Calculated properties

| compound | space group | case | method | remark | surface energy σ [J/m^2] |
|---|---|---|---|---|---|
| GdO | P63/mmc, No. 194 | (11-20) face | r2SCAN+rVV10 | - | 1.3 |
| Hf5Pd3 | P63/mcm, No. 193 | (10-11) face | r2SCAN meta-GGA | perhaps lowered by a distortion | 1.8 |